DFT results

| Crystal | Space group | System | Theory | Calculated band gap [eV] |
|---|---|---|---|---|
| Sn4GeS5Se5 | Cm | freestanding sheet, 1L | HISS+SOC | 1.54 |